Simulation summary

According to r2SCAN molecular dynamics, one impact of a neutral 15 eV Ar atom on F/Si(100)-(2×1) (two F per dimer, one on each atom) (perpendicular incidence, impact site 0.1 Å from the centre of the largest hollow among the top atoms, path missing Si (1.2 Å below the top) by 1.89 Å and Si (2.5 Å below the top) by 0.15 Å, slab temperature 0 K, depth origin at the host's highest atom, increasing downward) (remark: one trajectory, not a mean) has a r(projectile–nearest atom) at t = 1.3 fs of 3.29 Å, a r(projectile–nearest atom) at t = 8.9 fs of 2.97 Å, a r(projectile–nearest atom) at t = 16.6 fs of 2.77 Å, a r(projectile–nearest atom) at t = 24.2 fs of 2.72 Å, a r(projectile–nearest atom) at t = 31.9 fs of 2.77 Å and a r(projectile–nearest atom) at t = 39.9 fs of 2.38 Å.
At the r2SCAN with half a core hole level, an O atom (neighbours Ga at 1.93 Å (which has 4 O), Ga at 1.94 Å (4 O), Ga at 1.97 Å (4 O), Zn at 2.20 Å (4 O); 1.89 Å from the defect) at an O vacancy (charge +2; the missing O was bonded to 2 Ga and 1 Zn; nearest metals Ga at 1.7 Å, Ga at 2.0 Å, Zn at 2.3 Å, Ga at 2.6 Å and Ga at 2.7 Å) in amorphous GaZnO_x (Ga/Zn = 1/1) (broadening = 1 eV, energy calibrated to expt. ZnO peak) (remark: such values missed their lab check; a learned potential made the glass) shows an O K-edge absorption onset at a cross section of 0.25 Mb of 533.20 eV, a spectral centroid Ec of the oxygen K-edge absorption in the range 528 to 548 eV of 539.08 eV, a position of the 1st of 3 absorption peaks at the O K edge of 536.3 eV, an O K-edge photoabsorption peak location (no. 2 of 3) of 538.1 eV and a photon energy at the 3rd of 3 O K-edge absorption maxima of 542.3 eV.
At the CCSD(T)//ωB97X-D3(BJ) level, the reaction of TaCl2F3 with HCl to form TaCl3F2 and HF in the gas phase (remark: the same calculation in ωB97M-V missed its lab check on transition metals' reaction enthalpies) shows a ΔrH(298 K) of 27.9 kJ mol⁻¹.
At the HSE06 hybrid DFT level, H-adatom-decorated Zr_Mo in isolated 1L 2H-MoSe2 (remark: the same atoms are lower as another defect; such sites, shapes and spins missed their lab check) shows a nearest-neighbour Zr–H distance in charge state +1 of 2.09 Å, a net Bader charge of Zr in the +1 charge state of 1.79 e, a nearest-neighbour H–Se distance in charge state +1 of 1.56 Å, a net Bader charge of H in the +1 charge state of -0.09 e, a net spin polarization N_↑ − N_↓ in the 0 charge state of 1 μB and a nearest-neighbour Zr–H distance in charge state 0 of 2.07 Å.